{"formula": "gaseous AlH2Cl", "xc": "PBE0-D3(BJ)", "dipole moment of the molecule, μ [D]": 1.29, "E(HOMO) [eV]": -8.59, "computed ΔE_HOMO-LUMO [eV]": 6.91, "E_ZPE [kJ/mol]": 37.9, "standard molar entropy at 298 K [J/(mol K)]": 253, "harmonic wavenumber of the strongest infrared band [cm^-1]": 773}